At the r2SCAN level, Gd₄O₄Se₄Ti (#12) (remark: the magnetic order is undecided) shows a net magnetic moment μ of 0.00 Bohr magnetons per atom.
According to r2SCAN, Ba₂Nb₃O₁₀Tl (#38) has a net magnetic moment μ of 0.00 Bohr magnetons per atom.
According to r2SCAN, MoN₂Ta (#12) has a net magnetic moment μ of 0.00 Bohr magnetons per atom.
According to r2SCAN, Mg₁₅PbTe₁₆ (#217) has a net magnetic moment μ of 0.00 Bohr magnetons per atom.